Calculations on PdCu₇O₆ (C2/m) with r2SCAN+U yield an energy above competing phases of 25 meV/atom.